When the WMoN₂(112̄0) surface (P6̄m2, #187) (7.1 Å thick film) is calculated with GGA-PBE, the calculated bandgap energy is 0.00 eV.